Simulation summary

crystal & space group & method & band gap at room temperature using r2SCAN phonons [eV] \\
\hline
rhombohedral ZnAlAsSe & R3m, no. 160 & HSE06's gap, shifted by Allen-Heine-Cardona theory (r²SCAN) and a learned potential's expansion (of a structure that only it relaxed) & 2.21 \\
MgSn(BO3)2 & R-3 & HSE06's gap, shifted by Allen-Heine-Cardona theory (r²SCAN) and a learned potential's expansion (of a structure that only it relaxed) & 4.95 \\
CaWO4 & I41/a & the try's gap plus its shift to 300 K, by r²SCAN's harmonic phonons, and in part a learned potential's expansion of a structure that it relaxed and DFT didn't & 3.74 \\
luzonite-type Ga$_{3}$AlAs$_{4}$ & - & HSE06's gap, shifted by Allen-Heine-Cardona theory (r²SCAN) and a learned potential's expansion (of a structure that only it relaxed) & 1.51 \\
monoclinic SbO(PO$_{4}$) & C2/c, no. 15 & HSE06's gap, shifted by Allen-Heine-Cardona theory (r²SCAN) and a learned potential's expansion (of a structure that only it relaxed) & 3.99 \\
hexagonal BaZn(BO$_{3}$)F & P-6, no. 174 & HSE06's gap, shifted by Allen-Heine-Cardona theory (r²SCAN) and a learned potential's expansion (of a structure that only it relaxed) & 4.66 \\